DFT results

* α-quartz SiO2 (P3221), P on Si's site next to a vacancy of O, in its lowest form at each charge: HSE06 (remark: the supercell may bias an open shell's anisotropy; depends on the cell's size; not checked against measurements) defect level E(0/-1) − Ev, hydrostatic strain with ΔV/V₀ = -1.5% 6.063 eV, defect level E(0/-1) − Ev, hydrostatic strain with ΔV/V₀ = +1.5% 6.085 eV, (0/-1) charge transition level above the VBM at -2% biaxial strain in the (001) plane 6.296 eV, ε(0/-1) − E_VBM for the lowest-energy orientation under [100] uniaxial stress at -1% strain 6.095 eV, ε(0/-1) − E_VBM for the lowest-energy orientation under [100] uniaxial stress at +1% strain 5.981 eV